When the gas-phase protolysis Al(CH3O)2Cl + CH3OH → Al(CH3O)3 + HCl is calculated with PW6B95-D3(BJ)//ωB97X-D3(BJ), the 298 K reaction enthalpy is 26.7 kJ/mol.